Computed values

Q: What does LDA+SOC give for a (11-20)-oriented surface of BeHgS₂ (R3m, No. 160) (5.6 Å film)?
A: The E_vac − E_VBM is 6.1 eV.